MgZrNi$_{2}$ in Amm2, #38
functional: HSE06
average DOS within approximately ±0.2 eV of the Fermi level: 0.523 states/eV per atom
average electron speed at the Fermi level: 4.076 10⁵ m/s

(11$\bar{2}$0) CoCu$_{5}$Sn$_{6}$ surface in R$\bar{3}$, #148, 10.6 Å film
functional: HSE03
remark: doubtful
average DOS within approximately ±0.2 eV of the Fermi level: 0.494 states/eV per atom